DFT results

r2SCAN predicts that the scandium aluminum phosphide ScAl7P8 [P3m1] has a magnetic moment per atom of 0.00 Bohr magnetons per atom.
r2SCAN+rVV10 predicts that the silver uranium vanadium oxide AgUVO6 [P2_1/c] has a magnetic moment per atom of 0.00 Bohr magnetons per atom.